Calculated properties

Calculations on the etch step (*Ge)3GeF + H(g) → (*Ge)2GeHF + *Ge• (H• breaking the Ge-Ge back bond) on F/Ge(111) at a coverage of one F on every top-layer Ge atom (1.25 nm² cell) with r2SCAN+rVV10 yield a length of the new germanium–hydrogen bond in the reaction product of 1.53 angstrom.